{"compound": "Ti3Nb13", "space_group": "Amm2", "method": "DFT (PBEsol)", "density of states N(E) averaged over approximately E_F ± 0.4 eV [states/eV per atom]": 1.490}
{"compound": "BaZnTiSe4", "system": "(100) slab, thickness ≈ 12 Å, indices referred to the ordered cell, S substituted for the outermost Se", "method": "HISS", "electron affinity [eV]": 3.5}
{"compound": "Y2Pd3RhGe4", "space_group": "C222", "system": "In at the Pd position (In_Pd) (4-fold site), 1 of 9 replaced", "method": "r2SCAN-L", "remark": "doubtful: it includes the strain energy of another functional's geometry", "substitution energy E_sub [eV]": 1.5}
{"compound": "Hf3Si2", "space_group": "P4/mbm", "system": "Pb at the Si position (Pb_Si), 1 of 12 replaced", "method": "r2SCAN-L", "density of states N(E) averaged over approximately E_F ± 0.4 eV [states/eV per atom]": 0.647}
{"compound": "Ag2GeS2Te", "space_group": "Imm2", "system": "(010) surface, 11.9 Å film", "method": "DFT (r2SCAN)", "ionisation energy [eV]": 5.1}
{"compound": "Ni2CuTeS5", "space_group": "Cm", "method": "r2SCAN+D3(BJ)", "theoretical density [g/cm³]": 5.219, "average nearest-neighbour interatomic distance [Å]": 2.279, "a-axis lattice constant [Å]": 11.20, "cell parameter along the b axis [Å]": 3.464, "c lattice constant [Å]": 7.740, "interaxial angle β in the conventional cell [deg]": 96.70}
{"compound": "Cr12GaSn2", "space_group": "I4/m", "method": "OFR2", "remark": "doubtful: it includes the strain energy of another functional's geometry", "formation energy per atom [eV/atom]": 0.2}
{"compound": "Ta2Sn3Se10", "space_group": "P-3m1", "method": "r2SCAN+D3(BJ)", "density of states N(E) averaged over approximately E_F ± 0.4 eV [states/eV per atom]": 0.277}
{"compound": "SrMo2Si2C", "space_group": "P4/mmm", "system": "N substituting for C, 1 in 4", "method": "DFT (r2SCAN)", "substitution energy E_sub [eV]": -1.1}
{"compound": "Co2Al5", "space_group": "P6_3/mmc", "method": "hybrid DFT (HSE06)", "density of states N(E) averaged over approximately E_F ± 0.4 eV [states/eV per atom]": 0.146}
{"compound": "Mo3S2Se4", "system": "As at the S position (As_S) (site 2 of 2) in a sheet, 16.7% As doping", "method": "DFT (r2SCAN)", "remark": "doubtful", "ionisation energy [eV]": 5.5}
{"compound": "MnPd5Si", "space_group": "P4/mmm", "system": "neutral Mn-on-Si antisite defect (Mn_Si), 28 atoms per supercell", "method": "DFT (r2SCAN)", "average nearest-neighbor outward relaxation at the defect site [Å]": 0.071, "largest host-atom relaxation distance [Å]": 0.071}
{"compound": "Cu2SiS3", "space_group": "Cmc2_1", "method": "DFT (PBEsol)", "theoretical largest spacing between adjacent energy levels near the Fermi level [eV]": 1.206, "theoretical occupied-unoccupied gap [eV]": 1.206, "measured": "Cu2SiS3 (phase not stated): band gap 2.56 eV"}
{"compound": "Ta", "space_group": "Im-3m", "system": "(001) facet, 8.2 Å thin film", "method": "r2SCAN+SOC", "work function Φ [eV]": 3.8, "measured": "work function 4.15 eV (single crystal, (001) face)"}
{"compound": "Heusler MnRh2Al", "system": "(110) facet, 6.3 Å thin film", "method": "HISS", "remark": "doubtful", "spin polarisation near the Fermi level [%]": -33.90}
{"compound": "HgGa4Sb4Te", "space_group": "R3m", "system": "(11-20) surface, 4.4 Å film", "method": "optPBE-vdW", "theoretical VBM–CBM gap [eV]": 1.0}
{"compound": "LaFeSi3", "space_group": "I4mm", "method": "PET-OMat-S (machine-learned potential)", "formation energy per atom [eV/atom]": -0.6}
{"compound": "YZr3N4", "space_group": "Pm-3m", "system": "Sc substituting for Zr, 1 in 12", "method": "hybrid DFT (HSE06)", "remark": "doubtful", "substitution energy E_sub [eV]": -0.5}
{"compound": "TiHf5Zr3", "space_group": "P-62m", "method": "DFT (PBEsol)", "formation energy per atom [eV/atom]": 0.0}
{"compound": "Mg3Al2Pb10S15", "space_group": "P1", "system": "close pair", "method": "rev-vdW-DF2", "remark": "doubtful: it includes the strain energy of another functional's geometry", "pair association energy (negative favors association) [eV]": -0.397}
{"compound": "ordered Mg0.25Zn0.75Se0.25Te0.75", "space_group": "R3m", "system": "neutral Se-on-Te antisite defect (Se_Te) (site 3 of 3), 32 atoms per supercell, pure elements as reference", "method": "MACE-MPA-0 (machine-learned potential)", "defect formation enthalpy ΔH_f [eV]": -0.4}
{"compound": "BaSrRhGe", "space_group": "R3m", "method": "PET-MAD-S 1.6 (machine-learned potential)", "elastic constant C44 [GPa]": 2.03, "ν_H": 0.353}
{"compound": "Co3NiB4", "space_group": "Cm", "method": "DFT (PBEsol)", "formation energy per atom [eV/atom]": -0.4}
{"compound": "Ca3N2", "space_group": "P-3m1", "system": "(11-20) facet, 5.8 Å thin film", "method": "DFT (PBEsol)", "theoretical smallest valence-to-conduction band gap at the same k-point [eV]": 0.625, "measured": "bulk Ca3N2 (α, anti-bixbyite, Ia-3): band gap 1.55 eV"}
{"compound": "NiGaF6", "space_group": "R-3", "method": "PET-OMat-S (machine-learned potential)", "bulk modulus [GPa]": 44}
{"compound": "AlGeTe3", "system": "neutral Al vacancy defect (v_Al) in a sheet, 40 atoms per supercell", "method": "hybrid DFT (HSE06)", "remark": "doubtful", "theoretical largest spacing between adjacent energy levels near the Fermi level [eV]": 1.193, "net magnetic moment of the simulation cell (spin only) [μB]": 3}
{"compound": "Sc2Ge", "space_group": "P4/nmm", "method": "r2SCAN+SOC", "density of states N(E) averaged over approximately E_F ± 0.4 eV [states/eV per atom]": 0.693}
{"compound": "SrCu2As2", "space_group": "P4/nmm", "system": "(100) facet, 4.2 Å thin film", "method": "HSE12s", "remark": "doubtful: it includes the strain energy of another functional's geometry", "γ_surf [J/m²]": 0.8}
{"compound": "Rb2ZrBr6", "space_group": "Fm-3m", "method": "MS1", "volume [Å^3/atom]": 37}
{"compound": "PtAg", "space_group": "P-3m1", "system": "(10-10) facet, 9.6 Å thin film", "method": "N12", "remark": "doubtful: the cells may differ in a second way, such as a distortion that only some of them made, so their differences needn't come from the stated change", "work function Φ [eV]": 4.7}
{"compound": "BaPdAlSi2", "space_group": "I-4m2", "system": "K at the Ba position (K_Ba), 1 of 5 replaced", "method": "DFT (PBEsol)", "density of states N(E) averaged over approximately E_F ± 0.4 eV [states/eV per atom]": 0.289}
{"compound": "Sr2PtZn3Ge4", "space_group": "P-4m2", "system": "neutral Ge vacancy defect (v_Ge) (site 1 of 3), 30 atoms per supercell, pure elements as reference", "method": "DFT (r2SCAN)", "defect formation enthalpy ΔH_f [eV]": 0.3}